Computed values

- BaAg2Se2 (barium silver selenide) [Pnma]: r2SCAN+rVV10 calculated minimum direct band gap 0.68 eV